First-principles data

1. Ge2SSe (Pmc21, orthorhombic), temperature: 900, bands: hse06, carriers: electrons, doping: 19: phonons at Γ and the response to a field (r2SCAN) static permittivity, as AMSET was given it 16.1, polar phonon's effective energy 28 meV
2. AgScTe2 (C2/m, monoclinic): phonons at Γ and the response to a field (r2SCAN) static permittivity, as AMSET was given it 18.0, polar phonon's effective energy 25 meV